Computed values

PET-OMat-S (machine-learned potential) predicts that Ni₄O₈Sr (space group R3̄m, no. 166) (remark: doubtful: the cell is unstable against strain in DFT) has a G_VRH of 43.20 GPa, a VRH Young's modulus of 110.9 GPa, a second-order elastic constant C11 of 208.4 GPa, a second-order elastic constant C12 of 56.91 GPa, a second-order elastic constant C13 of 32.56 GPa and a second-order elastic constant C33 of 131.7 GPa.

MACE-MPA-0 (machine-learned potential) gives CoNi₃Pt₂ (space group Cm, no. 8) a G_VRH of 91.77 GPa, a VRH Young's modulus of 241.3 GPa, a Poisson's ratio (Hill) of 0.314, a longitudinal wave speed c_L in a polycrystal of 5.010 km/s, a transverse acoustic velocity v_T in polycrystalline form of 2.607 km/s and a Debye temperature from elastic constants of 371.2 K.

PET-MAD-S 1.6 (machine-learned potential) predicts that Rb₂SnTe₄Zn₂ (space group C2/m, no. 12) has a G_VRH of 12.94 GPa, a VRH Young's modulus of 32.16 GPa, a Poisson's ratio (Hill) of 0.243, a longitudinal wave speed c_L in a polycrystal of 2.756 km/s, a transverse acoustic velocity v_T in polycrystalline form of 1.606 km/s and a Debye temperature from elastic constants of 163.3 K.

LDA predicts that H₆K₂LiRh (space group Fm3̄m, no. 225) has a G_VRH of 21.07 GPa, a VRH Young's modulus of 53.16 GPa, a second-order elastic constant C11 of 50.40 GPa, a second-order elastic constant C12 of 30.58 GPa, a second-order elastic constant C44 of 34.69 GPa and a maximum zone-centre phonon frequency ω_max of the modelled cell of 1840 cm⁻¹.